Computed values

formula, space group, case, method, remark, surface energy per unit area [J/m^2]
CaZn, Pm-3m, "(110) surface, 15.3 Å film", HSE, doubtful: it includes the strain energy of another functional's geometry, 0.70
cubic Ca₂PdAu, "Fm3̄m, no. 225", "(110) slab, slab thickness = 7.5 Å", HISS+SOC, doubtful: it includes the strain energy of another functional's geometry, 0.68